Within optB88-vdW//rev-vdW-DF2, the dissociative step O₂* → 2 O* on the Ru(10-15) slab precovered to 2.4 Me-amd nm⁻² (1.69 nm² cell, Me-amd: N,N'-dimethylacetamidinate) (remark: the same calculation in rev-vdW-DF2 missed its lab check on clean surfaces' barriers; the clean surface's cell may differ in width) is found to have an energy of the transition state less that on the clean surface, both relative to the gas of 0.50 eV.
the reaction Rh(MeCp)(chd)* → Rh(cyclo[CH2CHCHCHCHCH])(MeCp)* + H* on Rh(211) precovered with 7.3 CO per nm² (1.78 nm² cell, chd: 1,3-cyclohexadiene) was studied in optB88-vdW//rev-vdW-DF2 (remark: the same calculation in rev-vdW-DF2 missed its lab check on clean surfaces' barriers; the barrier may be too low, as DFT didn't follow the whole path; the clean surface's value is doubtful), where its energy of the transition state less that on the clean surface, both relative to the gas equals 1.24 eV.